Calculated properties

tetragonal Mg₄Pd₃Sn₈ in P4̄m2, no. 115; DFT (r2SCAN); reflectance at a wavelength of 450 nm: 69 %; reflectance at a wavelength of 550 nm: 71 %; reflectance at a wavelength of 633 nm: 70 %; reflectance at a wavelength of 650 nm: 70 %